Computed values

- TaS4 (C2/c), for T = 300 K: r²SCAN+rVV10 median phonon MFP for thermal transport 57 nm, median group velocity of heat-carrying phonons 3.1 km s⁻¹, median heat-carrier lifetime 19 ps
- Ca2NbWN5 (Cmc21), at 300 K: r2SCAN median phonon MFP for thermal transport 17 nm, median group velocity of heat-carrying phonons 2.6 km s⁻¹, median heat-carrier lifetime 6.6 ps
- Cd2Sn2SbP3 (C2), for T = 300 K: r²SCAN+rVV10 median phonon MFP for thermal transport 260 nm, median group velocity of heat-carrying phonons 2.2 km s⁻¹, median heat-carrier lifetime 110 ps
- La4Co3MnO12 (P-1), at 300 K: r²SCAN+U median phonon MFP for thermal transport 23 nm, median group velocity of heat-carrying phonons 2.8 km s⁻¹, median heat-carrier lifetime 8.1 ps
- LaYbS3 (Pnma), for T = 300 K: r2SCAN median phonon MFP for thermal transport 14 nm, median group velocity of heat-carrying phonons 1.7 km s⁻¹, median heat-carrier lifetime 7.1 ps
- Ga2Se2S (I41md), for T = 300 K: r²SCAN+rVV10 median phonon MFP for thermal transport 41 nm, median group velocity of heat-carrying phonons 2.0 km s⁻¹, median heat-carrier lifetime 19 ps
- alpha-Sm2S3, for T = 600 K: r2SCAN median phonon MFP for thermal transport 11 nm, median group velocity of heat-carrying phonons 2.4 km s⁻¹, median heat-carrier lifetime 4.0 ps
- Ca3SiO (Pnma), for T = 300 K: r2SCAN median phonon MFP for thermal transport 4.8 nm, median group velocity of heat-carrying phonons 2.8 km s⁻¹, median heat-carrier lifetime 1.8 ps
- PbVO3Cl (Pnma), for T = 300 K: r²SCAN+rVV10 median phonon MFP for thermal transport 3.5 nm, median group velocity of heat-carrying phonons 2.5 km s⁻¹, median heat-carrier lifetime 1.0 ps
- Ba2MgAs2 (Cmc21), for T = 600 K: r²SCAN+rVV10 median phonon MFP for thermal transport 19 nm, median group velocity of heat-carrying phonons 2.0 km s⁻¹, median heat-carrier lifetime 8.6 ps
- BiMn3(BO3)4 (C2), for T = 300 K: r²SCAN+U median phonon MFP for thermal transport 12 nm, median group velocity of heat-carrying phonons 2.6 km s⁻¹, median heat-carrier lifetime 6.8 ps
- La2Hf2O5Te2 (I4/mmm), at 600 K: r²SCAN+rVV10 median phonon MFP for thermal transport 18 nm, median group velocity of heat-carrying phonons 2.2 km s⁻¹, median heat-carrier lifetime 8.0 ps